Computed values

nitrided SiO<sub>2</sub>/Si(001), Si atom (bonded to 1 H at 1.50 Å, 1 N at 1.75 Å and 2 Si at 2.33 to 2.35 Å; bonded to the added H; 1.3 Å into the Si from the interface) at a regular Si-Si bond with added 2 H (charge 0; 1.3 Å into the Si from the interface) in a stack; HSE06 hybrid DFT (remark: one small model of the interface); intrinsic-atomic-orbital (IAO) charge of Si (ground state) 0.55 e
model SiOCH: methylated a-SiO<sub>2</sub>, 2.8 Si-CH<sub>3</sub> nm⁻², 1.4 OH nm⁻², reaction O-H* + Ru(EtCp)(NC4H4) → O-Ru(EtCp)* + pyrrole (Ru(EtCp)(NC4H4) = (ethylcyclopentadienyl)(pyrrolyl)ruthenium) at a full inhibitor layer of (dimethylamino)trimethylsilane (bound by SiMe3(NMe2) + H* → SiC3H9* + C2H7N; 0.7 per nm²), 1.45 nm² slab cell, gas phase at 10 Pa; transition-state theory on ωB97M-V//r2SCAN+rVV10 (remark: not checked against measurements; from a constrained structure, not a true saddle; one patch of a glass that a learned potential made; the slab may have a lower form; the true top may be higher; with estimated vibrations); log10 of the net rate per site in s⁻¹, ignoring competing reactions (150 °C) -14.5; log10 of the net rate per site in s⁻¹, ignoring competing reactions (250 °C) -11.1; log10 of the net rate per site in s⁻¹, ignoring competing reactions (350 °C) -8.8
β-gallium sesquioxide, S on the O site (S<sub>O</sub>), net charge +2, at the O lattice position having 3 Ga atoms 1.84 to 1.94 Å away; r2SCAN meta-GGA; Bader charge of O (one atom 1.7 Å from the defect's centre) -1.17 e; Bader charge of Ga (one atom 2.2 Å from the defect's centre) 1.80 e; Bader charge of Ga (one atom 2.4 Å from the defect's centre) 1.92 e; Bader charge of Ga (one atom 2.7 Å from the defect's centre) 1.94 e; Bader charge of O (mean over 2 atoms 2.8 Å from the defect's centre) -1.29 e; Bader charge of Ga (one atom 2.9 Å from the defect's centre) 1.91 e
Si(100)-(2×1), with one OH and one H on each dimer, and every OH on the same side of the row, C atom (in C6H16HfN2; bonded to 3 H and C; one of 2 alike) of the adsorbed product of the step O-H* + O-Hf(NEtMe)3* → (O)2Hf(NEtMe)2* + HNEtMe (earlier: Hf(NEtMe)4 binds at O-H and loses NEtMe as HNEtMe), coverage 0.85 per nm²; r2SCAN ΔSCF on r2SCAN+rVV10 geometries (remark: its lab check passed, but had no case like this; the product may have lower forms); core-level C 1s binding energy (from the vacuum level of the adsorbate-free surface, calibrated to one measured line) 289.40 eV
2H-tungsten(IV) sulfide (#194), Ni on the W site (Ni<sub>W</sub>), Δμ<sub>i</sub> = 0 for all elements, relative to the elemental phases; rev-vdW-DF2 with HSE06 band edges (remark: a lower state may be missing; not checked against measurements); formation energy with Fermi level in mid gap 4.26 eV; most stable charge with Fermi level in mid gap -1 e
ZnF<sub>2</sub>(110) surface with one added formula unit of ZnF<sub>2</sub>, reaction Zn* + 2 F* → ZnF2(g) at the added Zn atom (originally bonded to 5 F), in-plane supercell area: 1.65 nm2; HSE06-D3(BJ)//r2SCAN+rVV10 (remark: not checked against measurements); desorption energy of the etch product 2.16 eV
wurtzite Al0.67Sc0.33N with Ga on 8.33% of the cation sites, (0001) film at +3% biaxial strain, one quasi-random Al28Sc16Ga4N48 cell, uniform polarization reversal through the layered hexagonal structure; r2SCAN+rVV10 (remark: not checked against measurements); switching barrier 82.5 meV per formula unit; energy of the reversed state relative to the start, with the dopants left in place 2.9 meV per formula unit
isolated neutral Ir–Pt atom pair, state: lowest found, energy reference: free atoms; scalar-relativistic MP2 (remark: not checked against measurements; lacks spin-orbit coupling, which matters here; far from CCSD(T), as second order isn't enough); interaction energy (1.6 Å apart) 13.53 eV; interaction energy (1.8 Å apart) 1.347 eV